Calculated properties

fully strained (unrelaxed in-plane) epitaxial Ti layer on Ir(100)
functional: DFT (PBEsol)
remark: the same calculation in r2SCAN+rVV10 missed its lab check on wetting
energy per atom to add monolayer 1 from the unstrained bulk metal (negative if it wets): -1.10 eV
energy per atom to add monolayer 2 from the unstrained bulk metal: -0.04 eV
energy per atom to add monolayer 3 from the unstrained bulk metal: 0.00 eV
change in surface energy from the first monolayer, against the bulk metal: -2.40 J/m²
binding energy per atom of the first monolayer against free atoms (positive if bound): 6.92 eV
energy per atom to bury the first monolayer under the substrate's top layer: -0.82 eV